Calculated properties

PBE gives titanium tungsten carbide (TiWC2) [R-3m] a density of states N(E) averaged over approximately E_F ± 0.4 eV of 0.338 states/eV per atom.